First-principles data

Al₂CrF₉ (P3̄m1, #164) by r2SCAN+U and HSE06 => electronic permittivity 1.98, ionic permittivity 2.82, refractive index 1.41, birefringence 0.000, reflectance below the gap 0.028, electronic polarisability 8.68 Å³ per formula unit
BaSr₃O₄ (Cmmm, #65), electrons as charge carriers by r2SCAN with spin–orbit coupling => Seebeck coefficient at 600 K (doping 1e+18 per cm³) -593 μV/K, Seebeck coefficient at 600 K (doping 1e+19 per cm³) -397 μV/K, Seebeck coefficient at 600 K (doping 1e+20 per cm³) -212 μV/K, Seebeck coefficient at 600 K (doping 1e+21 per cm³) -72 μV/K